Within r2SCAN meta-GGA, Ni6ZrSi4 (P-6m2, hexagonal) is found to have a resistivity–mean free path product along the worst axis of 19.4 ×10⁻¹⁶ Ω m².

CdCa3N (Pm-3m, cubic) was studied in r2SCAN shifted to the HSE06 gap, where its static refractive index n(0) equals 5.14, its ε_∞ equals 26.4, its 589 nm refractive index equals 2.33, its threshold energy for direct absorption of 1 per micrometer equals 0.57 eV, its calculated offset of the absorption onset above the band gap equals 0.10 eV and its threshold energy for direct absorption of 10 per micrometer equals 0.65 eV.